First-principles data

r2SCAN+rVV10 run on calcium monocarboaluminate (Ca4Al2(CO3)(OH)12·5H2O) finished: stiffness coefficient c24 = -0.2 GPa, stiffness coefficient c25 = 3.4 GPa, stiffness coefficient c26 = -2.2 GPa, stiffness coefficient c34 = -14.9 GPa, stiffness coefficient c35 = -4.0 GPa, stiffness coefficient c36 = -4.0 GPa
r2SCAN+SOC run on C19H12BrN3O2 [P-1] finished: valence-band spin splitting = 0.00 meV, coefficient α of the SOC-induced valence-band spin splitting = 0.00 eV Å, spin-splitting energy ΔE (CB) = 0.00 meV, spin-splitting parameter α of the conduction band = 0.00 eV Å
r2SCAN+rVV10 run on yttrium scandium indium telluride (YSc2In3Te6) [C2/m] finished: Pugh's ratio B/G = 1.51, longitudinal elastic wave velocity (v_l) = 3.40 km/s, transverse wave speed c_T = 2.02 km/s, Debye sound velocity v_D = 2.24 km/s, θ_D = 212 K, minimal lattice thermal conductivity (k_min) = 0.42 W/(m K)
r²SCAN run on Co3Cu [R-3m] (remark: metallic, and in good metals electrons carry most of the heat) finished: Pugh's ratio B/G = 2.22, longitudinal elastic wave velocity (v_l) = 5.93 km/s, transverse wave speed c_T = 3.14 km/s, Debye sound velocity v_D = 3.51 km/s, θ_D = 471 K, minimal lattice thermal conductivity (k_min) = 1.4 W/(m K)
r²SCAN run on Sr2MgSn6 [P-3m1] finished: mean net atomic charge of Sr from Bader analysis = 1.38 e, mean net atomic charge of Mg from Bader analysis = 1.46 e, mean net atomic charge of Sn from Bader analysis = -0.70 e
r²SCAN run on Al3Li4Ge3O12Cl sodalite finished: bulk modulus B = 55 GPa
r²SCAN run on lanthanum ruthenium platinum germanide (LaRuPtGe2) [P4/nmm] finished: absorption cross section per unit volume of a small sphere in water from 400 to 700 nm = 17 μm²/μm³, absorption cross section per unit volume of a small sphere in water from 700 to 1350 nm = 5.6 μm²/μm³
r²SCAN run on strontium silver phosphide (SrAg4P2) [R-3m] finished: mean net atomic charge of Sr from Bader analysis = 1.45 e, mean net atomic charge of Ag from Bader analysis = 0.09 e, mean net atomic charge of P from Bader analysis = -0.91 e
r²SCAN run on FeAg2GeS4 [I-4] finished: effective mass of holes in the a–b plane = 3.2 m0, effective hole mass along the crystallographic c axis = 2.4 m0
r²SCAN run on intermetallic MnNi2Au [P4/mmm] finished: Mn spin moment magnitude (with SOC) = 3.86 μB, Ni spin moment magnitude (with SOC) = 0.73 μB, net spin magnetic moment including spin–orbit interaction = 5.30 μB per formula unit
r²SCAN run on intermetallic SrMgAg4 [F-43m] finished: CIELAB lightness L* = 89, CIELAB a* (+ red, − green) = -5, CIE b* = 16, chroma in the CIE L*a*b* colour space = 16
r²SCAN run on intermetallic ScCuIn [Pmma] finished: scandium 3d density of states at the Fermi energy per eV per scandium atom = 0.60, copper 3d density of states at the Fermi energy per eV per copper atom = 0.062, indium 5s density of states at the Fermi energy per eV per indium atom = 0.029, indium 5p density of states at the Fermi energy per eV per indium atom = 0.18
r²SCAN run on intermetallic NdCoAl4 [Pmma] finished: average atomic basin volume of neodymium from Bader analysis = 20.8 Å^3, average atomic basin volume of cobalt from Bader analysis = 30.4 Å^3, average atomic basin volume of aluminum from Bader analysis = 13.5 Å^3
r²SCAN run on intermetallic Ti12In3Bi [Pmmm] finished: mean atomic volume = 18.6 Å³ per atom
r²SCAN run on BaSrCaFeO6 [F-43m] finished: average spin moment m_s per Fe site including the moments it induces = 3.99 μB
r²SCAN run on Cu [P6/mmm] finished: unscreened Drude plasma frequency ħω_p = 8.36 eV, lowest plasmon frequency = 4.50 eV, transparency bandwidth above the plasmon resonance = 0.00 eV, localized surface plasmon resonance quality factor −ε_1/ε_2 at 633 nm = 0.88, solar absorptance of an opaque sample = 21 %, visible light transmittance of a 10 nm film = 31 % [measured: Cu (Fm-3m): plasma energy 8.88 eV (Drude fit to measured dielectric function)]